DFT results

compound & symmetry & method & remark & net magnetic moment μ [μB/atom] \\
\hline
Zn$_2$Rh$_3$Er & No. 164 & DFT-r2SCAN & 4f moments left out & 0.00 \\